Simulation summary

Formula & Space group & Case & Method & Remark & Result \\
\hline
CdCs$_2$F$_6$Na & Fm$\bar{3}$m, cubic & - & r2SCAN & doubtful: the average over energy may be far from the value at the Fermi level itself, and can even change the other way & density of states within about 0.2 eV of the Fermi level 0.865 states/eV per atom \\
CN$_3$V$_2$Zr$_2$ & Pm, monoclinic & - & HISS & - & density of states within about 0.2 eV of the Fermi level 0.157 states/eV per atom \\
Al$_2$AuPt$_3$Y$_2$ & P3m1, trigonal & - & r2SCAN+rVV10 & - & density of states within about 0.2 eV of the Fermi level 0.513 states/eV per atom \\
TaPd2 & Immm & - & LDA & doubtful: the average over energy may be far from the value at the Fermi level itself, and can even change the other way & density of states within about 0.2 eV of the Fermi level 0.571 states/eV per atom \\
InGeSb2 & R-3m & on the lattice of InSnSb2 & PBEsol+SOC & - & density of states within about 0.2 eV of the Fermi level 0.586 states/eV per atom; mean Fermi velocity 8.927 10⁵ m/s \\
BIr$_2$NiSc & P4/mmm, tetragonal & - & vdW-DF3-opt2 & - & density of states within about 0.2 eV of the Fermi level 0.165 states/eV per atom \\
PdTe & Cmcm, orthorhombic & - & BEEF-vdW & - & density of states within about 0.2 eV of the Fermi level 0.482 states/eV per atom; mean Fermi velocity 5.160 10⁵ m/s; Drude plasma energy (mean over directions) 4.355 eV; resistivity times mean free path, ρλ (mean over directions) 17.39 10⁻¹⁶ Ω m² \\
RuAl7 & Pmmm & - & r2SCAN & - & density of states within about 0.2 eV of the Fermi level 0.378 states/eV per atom \\
Co$_3$Si & Fm$\bar{3}$m, cubic & - & HISS & - & density of states within about 0.2 eV of the Fermi level 0.361 states/eV per atom; spin polarisation near the Fermi level -40.23 %; largest spin moment on one atom 1.986 μB \\
V5MoSi2 & P-4m2 & - & OFR2 & doubtful: the average over energy may be far from the value at the Fermi level itself, and can even change the other way & density of states within about 0.2 eV of the Fermi level 1.222 states/eV per atom \\
Cd$_2$La$_2$NSb$_2$ & I4/mmm, tetragonal & constrained to the Mg$_2$La$_2$Sb$_2$N lattice & r2SCAN+D3(BJ) & - & density of states within about 0.2 eV of the Fermi level 0.365 states/eV per atom \\
ZrNi5As & P4/mmm & on the lattice of ZrPd5As & r2SCAN+rVV10 & - & density of states within about 0.2 eV of the Fermi level 0.578 states/eV per atom \\
FeNi$_7$ & Fm$\bar{3}$m, cubic & constrained to the FePd$_7$ lattice & LDA & - & density of states within about 0.2 eV of the Fermi level 1.698 states/eV per atom; spin polarisation near the Fermi level -79.87 %; largest spin moment on one atom 3.030 μB \\
Cd$_2$SiSnSr & I4mm, tetragonal & - & PBEsol & doubtful & density of states within about 0.2 eV of the Fermi level 0.377 states/eV per atom \\
NbMoSeTe3 & P3m1 & +3% biaxial strain in the (0001) plane, other dimensions held & optB86b-vdW & - & density of states within about 0.2 eV of the Fermi level 0.632 states/eV per atom \\
SiTi$_2$ & I4/mcm, tetragonal & - & r2SCAN & - & density of states within about 0.2 eV of the Fermi level 0.444 states/eV per atom \\
Cu$_3$Te$_2$ & P4mm, tetragonal & constrained to the Ag$_3$Te$_2$ lattice & AM05 & doubtful: a control may not isolate what it is meant to, or may not be quite as described & density of states within about 0.2 eV of the Fermi level 0.469 states/eV per atom \\
CoNiO$_2$ & R$\bar{3}$m, rhombohedral & constrained to the PtCoO$_2$ lattice & AM05 & - & density of states within about 0.2 eV of the Fermi level 0.853 states/eV per atom; mean Fermi velocity 1.548 10⁵ m/s; largest spin moment on one atom 0.000 μB \\
S$_4$Sn$_3$Te$_2$ & P$\bar{3}$m1, trigonal & - & LDA & - & density of states within about 0.2 eV of the Fermi level 0.334 states/eV per atom \\
Sr2SnPbSi & Pm & - & HSE06 & - & density of states within about 0.2 eV of the Fermi level 0.293 states/eV per atom; shear modulus (Hill average) 14.20 GPa; Young's modulus (Hill average) 37.29 GPa; Poisson's ratio (Hill average) 0.314; longitudinal speed of sound in a polycrystal 3.056 km/s; transverse speed of sound in a polycrystal 1.593 km/s \\
full-Heusler Co$_2$FeGa & - & ε = +1.5% along [111], all other strain components zero & SCAN+rVV10 & - & density of states within about 0.2 eV of the Fermi level 0.352 states/eV per atom; mean Fermi velocity 5.215 10⁵ m/s; spin polarisation near the Fermi level 10.51 %; largest spin moment on one atom 2.889 μB; energy relative to the unstrained cell 3.016 meV/atom; uniaxial stress, positive in tension 5.832 GPa \\
Ga3AlN3As & P3m1 & +3.6% shear strain between [1-100] and [11-20] & LDA & - & density of states within about 0.2 eV of the Fermi level 0.145 states/eV per atom; shear stress 2.862 GPa \\
Ta3Cr2 & I4/mmm & on the lattice of Ta3Mo2 & HSEsol & - & density of states within about 0.2 eV of the Fermi level 0.938 states/eV per atom \\
C$_4$HfNbSi$_2$ & P3m1, trigonal & -2.25% biaxial strain parallel to (0001), zero out-of-plane strain & optB88-vdW & - & density of states within about 0.2 eV of the Fermi level 0.380 states/eV per atom; energy relative to the unstrained cell 17.02 meV/atom; mean in-plane stress, positive in tension -9.901 GPa \\
PdTa & P4/mmm, tetragonal & - & WC & - & density of states within about 0.2 eV of the Fermi level 0.754 states/eV per atom; mean Fermi velocity 5.109 10⁵ m/s \\
La$_2$Rh & R$\bar{3}$m, rhombohedral & -0.8% biaxial strain parallel to (0001) & HSE06 & - & density of states within about 0.2 eV of the Fermi level 0.882 states/eV per atom; mean Fermi velocity 3.791 10⁵ m/s; energy relative to the unstrained cell 0.716 meV/atom; mean in-plane stress, positive in tension -0.500 GPa \\
PtTe$_2$ & I4/mmm, tetragonal & - & SCAN+rVV10 & - & density of states within about 0.2 eV of the Fermi level 0.632 states/eV per atom \\
CoFeNi$_2$ & P4/mmm, tetragonal & -1% biaxial strain parallel to (001) & PBEsol & - & density of states within about 0.2 eV of the Fermi level 0.738 states/eV per atom; mean Fermi velocity 3.344 10⁵ m/s; spin polarisation near the Fermi level -48.21 %; largest spin moment on one atom 2.692 μB; energy relative to the unstrained cell 2.115 meV/atom; mean in-plane stress, positive in tension -3.636 GPa \\
FeNbF6 & Fm-3m & -1% biaxial strain in the (001) plane & r2SCAN & doubtful: the cells may be in different spin or electronic states, so their differences needn't come from the stated change & density of states within about 0.2 eV of the Fermi level 0.551 states/eV per atom; largest spin moment on one atom 3.677 μB; energy relative to the unstrained cell -0.021 meV/atom; mean in-plane stress, positive in tension -3.102 GPa \\
Co$_4$Si & I4/m, tetragonal & -1.5% strain applied along the [001] axis & PBEsol+SOC & - & density of states within about 0.2 eV of the Fermi level 1.325 states/eV per atom; largest spin moment on one atom 1.167 μB; largest orbital moment on one atom, in size 0.056 μB \\
GeLa$_2$SnZn$_2$ & P$\bar{6}$m2, hexagonal & - & MS2 & - & density of states within about 0.2 eV of the Fermi level 0.704 states/eV per atom \\
Al$_4$CuIr$_5$ & P4/mmm, tetragonal & constrained to the Ni$_5$CuAl$_4$ lattice & N12 & - & density of states within about 0.2 eV of the Fermi level 0.214 states/eV per atom \\